{"compound": "a shorted capacitor of polar (Pca21) HfO2 (001) between TaN(001) electrodes", "system": "8 cation planes thick, rock-salt TaN strained to fit the film, abrupt single-domain model, polarization counted from cubic fluorite", "method": "RPBE on r2SCAN+rVV10 geometries", "remark": "the same calculation in r2SCAN+rVV10 missed its lab check; the electrode is strained by up to 6.4%; an electrode reconstructed; includes any change in the interface's bonding", "change in electron Schottky barrier height on polarization reversal (P away from minus toward the electrode) [eV]": 0.70}
{"compound": "gaseous SiMe3(vinyl)⁺", "system": "doublet, cation of: vinyltrimethylsilane", "method": "ωB97X-D3(BJ)", "highest Hirshfeld spin population on one methyl ligand": 0.20, "Hirshfeld spin density on the vinyl ligand": 0.72}
{"compound": "baddeleyite (ZrO2)", "system": "substitutional Fe impurity at the Zr site (FeZr), charge +1, spin 5/2, about C1 symmetry, nucleus: O with 1 Fe at 2.22 Å and 2 Zr at 2.25 to 2.28 Å, 2.22 Å from the atom with the most spin", "method": "r2SCAN on HSE06 geometries", "e²qQ/h for ¹⁷O [MHz]": -13.4, "Voronoi spin population of the atom [electrons]": 0.901}
{"compound": "bond scission in SiH2Cl* yielding SiH2* + Cl* on hexagonal MoSi2(10-11) terminated by Si atoms", "method": "harmonic transition-state theory on r2SCAN+rVV10//rev-vdW-DF2", "remark": "the same calculation in rev-vdW-DF2 missed its lab check on barriers; a pose with a barely broken bond is lower; the path may rise further; only an estimate, as no saddle converged", "base-10 logarithm of the forward reaction rate constant in s⁻¹ at 200 °C": 11.8, "base-10 logarithm of the forward reaction rate constant in s⁻¹ at 300 °C": 11.8, "base-10 logarithm of the forward reaction rate constant in s⁻¹ at 400 °C": 11.9}
{"compound": "4H-SiC", "system": "O–As complex (OC–AsSi), 4H polytype, charge +2, spin 1/2, on the hexagonal site of C and the quasi-cubic site of Si, about Cs symmetry, nucleus: O with 3 Si at 1.84 to 1.85 Å, part of the defect, 2.56 Å from the atom with the most spin", "method": "r2SCAN on HSE06 geometries", "remark": "in a test radical the isotropic part was over 25% off the all-electron value", "a_iso(¹⁷O) [MHz]": -112, "¹⁷O axial hyperfine parameter b with A∥ = a + 2b [MHz]": -14.4}
{"compound": "amorphous In-Ga-Zn oxide (In:Ga:Zn = 2:2:1)", "system": "28 In atoms, defect-free, quenched sample 4", "method": "DFT (r2SCAN)", "remark": "not checked against measurements; a learned potential made the glass", "average initial-state In 1s binding energy shift of the 14 atoms coordinated by 5 O, relative to the average over all In atoms [eV]": 0.09, "average initial-state In 1s binding energy shift of the 12 atoms coordinated by 6 O, relative to the average over all In atoms [eV]": -0.12}
{"compound": "(Zn, Ta) co-doped layered hexagonal GaN with 16.7% Zn and 8.33% Ta on the cation sites, layers held flat", "system": "cell and ions relaxed to zero stress, single Ga36Zn8Ta4N48 SQS cell", "method": "DFT-PBEsol", "remark": "the same calculation in HSE06 missed its lab check", "theoretical energy band gap (counting any defect levels) [eV]": 1.34}
{"compound": "aqueous cleavage of the Si-O bond of Si(OH)3-OAl(OH)3⁻ (a cluster model of a silicate of Al) by F⁻", "system": "1 M etchant, 3 more waters treated explicitly, associative channel", "method": "ωB97M-V/SMD//B3LYP-D4", "remark": "this method missed its lab check; the change with temperature is unreliable; continuum solvation is poor at so high a charge; the metal has fewer neighbors than in many solids, so may react far more easily than its film; the metal may hold too few waters; forms with a further bridge, which can be much lower, were left out", "Gibbs free energy barrier at 80 °C (largest rise from the reactants or any preceding minimum) [kJ mol⁻¹]": 113.6, "log10 k (Eyring, per bond, k in s⁻¹, 80 °C, 1 M etchant)": -3.9}
{"compound": "quartz (SiO2)", "space_group": "P3221, No. 154", "system": "substitutional Pt impurity at the Si site (PtSi)", "method": "DD-RSH-CAM", "remark": "a further charge may be stable", "lowest value of q among the stable charge states [e]": -4}
{"compound": "a-Si3N4 slab terminated by NH2 (4.3 nm⁻²) and NH (4.3 nm⁻²)", "system": "reaction [C2H3O2]* + Hf(MeCp)2Me2 → Me* + [C2H3O2]Hf(MeCp)2Me (Hf(MeCp)2Me2 = dimethylbis(methylcyclopentadienyl)hafnium) at a full inhibitor layer of acetic acid (bound by AcOH + NH2* → C2H3O2* + NH3; 4.3 per nm²), less one molecule per cell,, in-plane cell area 1.16 nm²", "method": "rev-vdW-DF2//r2SCAN+rVV10", "remark": "not checked against measurements; its edge-sharing tetrahedra may be unusually reactive; one patch of a glass that a learned potential made; the slab has a lower form", "E(adsorbed products) − E(separated reactants) [eV]": -1.55, "net reaction energy with reactants and products at infinite separation [eV]": -0.85}
{"compound": "Si-Si bond scission (Si cluster model: Si(OH)3-SiH3, etchant: 2 × HF, solvent: water)", "system": "reactants plus 3 explicit H2O, preformed etchant complex conc. 1 M, associative mechanism", "method": "PBE0-D3(BJ)/SMD//B3LYP-D4", "remark": "this method missed its lab check", "ΔG(separated reactants → reactant complex) at 25 °C [kJ mol⁻¹]": 18.7, "G(TS1) − G(separated reactants) for Si–F formation at 25 °C [kJ mol⁻¹]": 62.4, "free energy ΔG of the reaction intermediate referenced to infinitely separated reactants (adduct, 25 °C) [kJ mol⁻¹]": 34.3, "free-energy change at 25 °C on going from the separated reactants to the second transition state (in which Si–Si breaks and H is transferred) [kJ mol⁻¹]": 81.7, "Gibbs energy ΔG of the post-reactive complex relative to the reactants at infinite separation (25 °C) [kJ mol⁻¹]": -91.9}
{"compound": "gas-phase ion-pair formation e⁻ + IrMeCl2 → IrMeCl⁺ + Cl⁻ + e⁻", "method": "PBE0-D3(BJ)//ωB97X-D3(BJ)", "remark": "not checked against measurements", "Eth (thermochemical, 0 K) [eV]": 8.72}
{"compound": "bare W(110) slab", "system": "reaction HfCp(NMe2)3 → C11H22HfN3* + H* (by C-H scission; HfCp(NMe2)3 = (cyclopentadienyl)tris(dimethylamido)hafnium) at a full inhibitor layer of C6H6 (bound by C6H6 → C6H5* + ½ H2; 2.7 per nm²), in-plane cell area 1.48 nm²", "method": "r2SCAN+rVV10", "remark": "not checked against measurements", "transition-state energy relative to the separated reactants [eV]": 0.69, "surface reaction barrier starting from the adsorbed state [eV]": 1.60, "transition-state destabilization by the inhibitor (positive if raised), inhibited minus uninhibited surface at their respective best sites [eV]": 3.90}
{"compound": "freestanding (101)-oriented tetragonal HfO2 (P42/nmc) thin film with a thickness of 2 cation layers", "system": "(a, b, c) = (3.6, 3.6, 5.2) Å for indexing, 2:1 F-for-O exchange on both faces, 4 O replaced per face per 45 Å² cell", "method": "r2SCAN+rVV10", "remark": "not checked against measurements; the film left that phase as it relaxed, and what it became depends on the search; the phase may yet survive in DFT", "deviation of the cation interplanar spacing d_1,2 from its bulk value (planes indexed from the surface, averaged over the two film surfaces) [%]": 26.0}
{"compound": "CCCCC* → CCCC* + C* on Ni/Si-terminated NiSi(111)", "method": "rev-vdW-DF2", "remark": "the surface itself rearranges", "stretched C–C distance of the dissociating bond in the transition state [angstrom]": 1.97, "imaginary frequency of the transition state (magnitude, rigid slab) [1/cm]": 349, "net QTAIM charge on the adsorbate in the transition state [e]": -4.35, "ZPE correction to Ea,fwd [eV]": -0.08}
{"compound": "asymmetric 48.2° grain boundary (5 -7 1)/(-1 -1 1) (Σ15) in fcc Cu", "method": "DFT (r2SCAN)", "interface excess volume per area [angstrom]": 0.24, "nearest-neighbour Cu–Cu spacing (minimum) [angstrom]": 2.30}
{"compound": "shorted FeCAP made of (001)-oriented Pca21 Hf0.5Zr0.5O2 and Rh(110) electrodes", "system": "8 cation planes thick, ordered alloy, fcc Rh strained to fit the film, abrupt single-domain model, polarization counted from cubic fluorite, polarized from bottom to top, with one O moved from the film's outermost layer into the electrode at the bottom interface, one per 79 Å², neutral cell, planes counted from the interface that the polarization points away from", "method": "r2SCAN+rVV10", "remark": "not checked against measurements; the moved atom left the layer that it was put in", "average cation Bader charge in cation layer 1 [e]": 2.56, "average cation Bader charge in cation layer 2 [e]": 2.67, "average cation Bader charge in cation layer 3 [e]": 2.67, "average cation Bader charge in cation layer 4 [e]": 2.67, "average cation Bader charge in cation layer 5 [e]": 2.67, "average cation Bader charge in cation layer 6 [e]": 2.67}
{"compound": "isolated F⁰–Tl⁰ atom pair", "system": "zero of energy at infinitely separated atoms, lowest electronic state obtained", "method": "scalar-relativistic Hartree-Fock", "remark": "not checked against measurements", "two-body interaction energy at 0.6 Å separation [eV]": 631.7, "two-body interaction energy at 0.7 Å separation [eV]": 369.1, "two-body interaction energy at 0.8 Å separation [eV]": 223.9}
{"compound": "ZnO", "system": "substitutional H impurity at the O site (HO), [defect] = 1×10²⁰ cm⁻³, q = +1, ignoring scattering from mobile carriers", "method": "r2SCAN + T-matrix and Boltzmann transport", "remark": "this method missed its lab check on dopants that give free carriers; the defect's scattering is probably a little low; the longest shear waves are probably too slow; rough, as an atom is too loosely held to be harmonic", "average phonon-defect scattering rate at 0.5 THz [ns⁻¹]": 0.15, "average phonon-defect scattering rate at 1 THz [ns⁻¹]": 100}
{"compound": "a free-standing (100) film of 6 cation layers cut from polar orthorhombic (Pca21) Hf0.5Zr0.5O2", "system": "polar axis c, Hf and Zr in alternate planes, with 1 HF taken up on each face per 26 Å² cell", "method": "PBEsol on r2SCAN+rVV10 geometries", "remark": "not checked against measurements", "surface formation energy (mean of both faces, relative to the crystal and free HF at 0 K) [J/m²]": 0.09, "ΔE vs. bulk m-phase (P21/c) and free HF at 0 K [meV per cation]": 78.8, "E_rel of the parent crystal (reference: bulk monoclinic P21/c) [meV per cation]": 55.2, "mean HF uptake energy per molecule, relative to the adsorbate-free film (negative if downhill) [eV]": -2.316}
{"compound": "Ti(NH)I2 adsorbed on the N/Ti termination of TiN(100)", "method": "rev-vdW-DF2", "d(Ti_ads–N_surf), shortest [angstrom]": 1.98, "minimum Ti-Ti bond length between adsorbate and surface [angstrom]": 2.80, "d(I_ads–Ti_surf), shortest [angstrom]": 3.09, "d(N_ads–Ti_surf), shortest [angstrom]": 2.04, "adsorbate Ti–I bond length [angstrom]": 2.68, "adsorbate Ti–N bond length [angstrom]": 1.80}
{"compound": "the sublimation 1/2 Al2(NEt2)2H4(s) → AlC4H12N(g)", "system": "molecular crystal, space group P21/c, 2 formula units per primitive cell", "method": "r2SCAN-D4//rev-vdW-DF2", "remark": "the same calculation in rev-vdW-DF2 missed its lab check on differences between like compounds", "static sublimation energy without vibrational contributions [kJ mol⁻¹]": 165.3, "Δ_subH at 298 K [kJ mol⁻¹]": 159.1}
{"compound": "amorphous multicomponent oxide with In, Ga and Zn cations in a mole ratio of 2:1:1", "system": "O atom (bonded to 2 In and 2 Zn; 3.29 Å from the defect) at interstitial H (charge +1; as a hydroxyl; nearest metals Zn at 2.6 Å, In at 2.6 Å, In at 2.6 Å, Zn at 3.0 Å and Ga at 3.0 Å)", "method": "HSE06 on r2SCAN geometries", "remark": "such values missed their lab check; a learned potential made the glass", "¹⁷O quadrupole coupling C_Q (eQV_zz/h) [MHz]": 1.82}
{"compound": "carbon-bridged OSG (SiCOH) with bridging CH2:O = 1:3 (model Si32C16O48H32)", "system": "reaction Si-O + H2O → Si-OH + H-O of one molecule with one Si-O bond, for one representative 1.64 Å Si–O bond, attacked Si coordinated by 2 O and 2 C, leaving O by 2 Si, Si–O–Si angle 131°", "method": "PBE0-D3(BJ) on r2SCAN+rVV10 geometries", "remark": "the glass is a bond-switching model", "theoretical Eg(Γ) before the molecule arrives [eV]": 7.01, "theoretical Γ-point electronic gap of the cell in the initial state (molecule in place, not yet reacted) [eV]": 7.03, "theoretical zone-centre energy gap of the cell at the product geometry [eV]": 6.97}